Simulation summary

Calculations on Mg_In[0] in tetragonal Mg4Pd3In (P4/mmm) (32-atom cell, μ_i = μ_i(pure element)) with rMS-RPBEl (remark: doubtful: it includes the strain energy of another functional's geometry) yield an energy of formation of 0.23 eV.